DFT results

formula & space group & method & energy of formation [eV/atom] \\
\hline
orthorhombic YCo$_2$In & Pmma, #51 & r²SCAN & -0.32 \\